Simulation summary

According to rMS-RPBEl, a neutral B vacancy (site 1 of 2) in InB4Sb5 (Cm) (30-atom cell, from the pure elements) (remark: doubtful: it includes the strain energy of another functional's geometry) has an energy of formation of -0.75 eV.
According to HSE06, a neutral Ga-site vacancy (site 2 of 6) in monoclinic Ga$_{6}$N$_{5}$As (Cm, #8) (24-atom host supercell, chemical potentials taken from the elemental phases) (remark: doubtful: it includes the strain energy of another functional's geometry) has an energy of formation of 2.37 eV.
According to PET-OMat-S+D3(BJ) (machine-learned potential), a neutral Zn interstitial in Cd2Zn6S5Se3 (P3m1) (48-atom cell, from the pure elements) (remark: doubtful: the cells may differ in a second way, such as a distortion that only some of them made, so their differences needn't come from the stated change) has an energy of formation of 1.89 eV.
According to rev-vdW-DF2, a neutral Mo vacancy in Ta2Mo (I4/mmm) (27-atom cell, Ta-rich) (remark: doubtful: it includes the strain energy of another functional's geometry) has an energy of formation of 2.60 eV.
According to HSE06, a neutral Rh-on-La antisite in tetragonal LaYRh$_{4}$Si$_{4}$ (P4/mmm, #123) (40-atom host supercell, chemical potentials taken from the elemental phases) (remark: doubtful: it includes the strain energy of another functional's geometry) has an energy of formation of 3.05 eV.
At the PET-OMat-S (machine-learned potential) level, a neutral Ga vacancy in Sc2GaAl2N5 (Imm2) (50-atom cell, from the pure elements) shows an energy of formation of 6.89 eV.
At the r2SCAN level, a neutral Pd-site vacancy in orthorhombic Mg$_{5}$PdZn$_{2}$ (Fmmm, #69) (32-atom host supercell, chemical potentials taken from the elemental phases) shows an energy of formation of 2.04 eV.
At the r2SCAN level, a neutral Pt-site vacancy in cubic PtSbS (P2$_{1}$3, #198) (24-atom host supercell, chemical potentials taken from the elemental phases) shows an energy of formation of 0.85 eV.
According to PBEsol, a neutral Hf-site vacancy in tetragonal HfAgZn (I4mm, #107) (27-atom host supercell, chemical potentials taken from the elemental phases) has an energy of formation of 1.81 eV.
According to HSE06, the neutral Ge self-interstitial in monoclinic Ge$_{2}$Si$_{9}$C (Cm, #8) (36-atom host supercell, chemical potentials taken from the elemental phases) (remark: doubtful: it includes the strain energy of another functional's geometry) has an energy of formation of 4.18 eV.
According to PET-OMAD-S (machine-learned potential), a neutral P-site vacancy in rhombohedral La$_{2}$PTe (R-3m, #166) (28-atom host supercell, chemical potentials taken from the elemental phases) has an energy of formation of 3.06 eV.
According to HSE06+D3(BJ), a neutral Zr-on-Hf antisite in trigonal ordered Hf$_{0.5}$Zr$_{0.5}$S$_{0.5}$Se$_{1.5}$ (P-3m1, #164) (48-atom host supercell, chemical potentials taken from the elemental phases) (remark: doubtful: it includes the strain energy of another functional's geometry) has an energy of formation of -0.01 eV.
At the SG4 level, a neutral Ge vacancy (site 2 of 4) in SnGe7 (P-4m2) (32-atom cell, Ge-rich) (remark: doubtful: it includes the strain energy of another functional's geometry) shows an energy of formation of 1.53 eV.
At the r2SCAN level, a neutral Ir-site vacancy (site 1 of 2) in rhombohedral Sc$_{3}$IrO$_{6}$ (R-3, #148) (40-atom host supercell, chemical potentials taken from the elemental phases) (remark: doubtful: two programs disagree under PBEsol) shows an energy of formation of 1.99 eV.
According to r2SCAN+D3(BJ), a neutral N interstitial in Sc2HfIr9 (P4/mmm) (24-atom cell, from the pure elements) has an energy of formation of 0.94 eV.
According to WC, a neutral Se interstitial in K2PbHfSe4 (P2/m) (32-atom cell, from the pure elements) (remark: doubtful: it includes the strain energy of another functional's geometry) has an energy of formation of 0.58 eV.